First-principles data

* CuHg₂InS₄ [Cm, no. 8], in the unit cell of CuHg₂InSe₄: WC calculated electronic band gap 0.00 eV
* MnFe2Si [Fm-3m], -1.6% biaxial strain in the (110) plane: GGA-PBEsol (remark: without LO-TO splitting) maximum zone-center phonon frequency (no LO-TO splitting) 387 cm-1
* HgZnTe₂ [I4̄2d, no. 122]: N12 V/N 31.5 Å^3/atom
* Pt3Al [Fm-3m]: HSE06 hybrid DFT minimum optical phonon frequency ω_min at the Γ point (imaginary modes negative) 73.79 cm-1
* Cu₅InTe [P4/mmm, no. 123]: GGA-PBEsol ΔEf 0.09 eV/atom
* Sc₃RuGa₃Ge₂ [P6̄2m, no. 189]: GGA-PBEsol bulk modulus 111 GPa
* Hf3ZrV2N6 [P-6m2]: rVV10 average DOS within approximately ±0.4 eV of the Fermi level 0.546 states/eV per atom
* K₂TeCl₄ [I4/mmm, no. 139]: PET-MAD-S 1.6 (machine-learned potential) minimum optical phonon frequency ω_min at the Γ point (imaginary modes negative) 50.93 cm-1
* RbAg2AuS2 [C2/m]: GGA-PBEsol minimum optical phonon frequency ω_min at the Γ point (imaginary modes negative) 49.28 cm-1, average ε∞ 5.664, mean long-wavelength refractive index 2.380
* RbAgS [P6₃/mmc, no. 194]: vdW-DF3-opt2 calculated minimum vertical band gap 0.311 eV
* In₂SSeTe [P2₁/m, no. 11]: vdW-DF2 ΔEf -0.42 eV/atom
* VCrPt4 [Pmmm], +1.5% uniaxial strain along [010]: SevenNet-l3i5 (machine-learned potential) V/N 14.6 Å^3/atom
* Rh3PdGa2 [P-3m1]: r2SCAN meta-GGA ΔEf -0.49 eV/atom
* GePTe₃ [R3̄, no. 148], biaxial ε∥ = +3%, (0001) plane: DFT-LDA minimum optical phonon frequency ω_min at the Γ point (imaginary modes negative) 52.40 cm-1
* SnSi₄Ge₂C₃ [Cm, no. 8]: r2SCAN+SOC average DOS within approximately ±0.4 eV of the Fermi level 0.072 states/eV per atom, formation energy referenced to the Imm2 phases of SnSi₄Ge₅ and SnSi₄C₅ 310.6 meV per atom
* MgMoPd₆ [P4/mmm, no. 123]: GGA-PBEsol intrinsic resistivity at 300 K 37.6 micro-ohm cm